Computed values

At the harmonic transition-state theory on RPBE//rev-vdW-DF2 level, the reaction Rh(EtCp)(cod)* → Rh(cyclo[CCH2CH2CHCHCH2CH2CH])(EtCp)* + H* on Rh(211) precovered with 7.3 CO per nm² (1.78 nm² cell, cod: 1,5-cyclooctadiene) (remark: may be too fast, as any rise to the separated fragments isn't counted) shows a log10 of the reaction probability per collision from the gas (300 °C, if the layer doesn't block it) of -28.7.